Calculated properties

formula, system, functional, remark, "binding energy relative to interstitial H 5.5 Å into amorphous La2O3, bound positive, Fermi level at the amorphous La2O3 conduction band edge [eV]"
O vacancy with added H near the amorphous La2O3/amorphous SiO2 interface, "a-La2O3 side of interface 1, d = 2.4 Å", HSE06, one site in one model; a lower electronic state wasn't relaxed; a broken-symmetry spin state; includes a wider rearrangement of the stack; not checked against measurements, -0.50